Calculated properties

compound  symmetry  method  result
Ba1 P1 Pt1  P6̄m2  r²SCAN  root-mean-square Fermi velocity 6.60 10⁵ m/s; difference between the highest and the lowest plasma frequency in r2SCAN 4.46 eV
Pt1 Si1 Ta1  Pnma  PBEsol, at 300 K with vibrations  volume at 300 K with vibrations by PBEsol 15.04 Å³ per atom